| formula | symmetry | system | method | result |
|---|---|---|---|---|
| Ti4Ir3 | P-1 | neutral Ir-site vacancy (site 2 of 3), 28-atom cell, Ti-rich | r2SCAN meta-GGA | E_f 0.26 eV |
| Mg2AlGa3S4Se4 | P1 | - | PET-OMAD-S (machine-learned potential) | volume 23.3 Å³/atom |
| Mg2ZnN2 (110) | I4/mmm | 13.3 Å film | rev-vdW-DF2 | electron affinity (EA) 3.68 eV |
| SnPO3F | P21/c | sheet, 1 layer | r2SCAN meta-GGA | electron affinity (EA) 2.60 eV |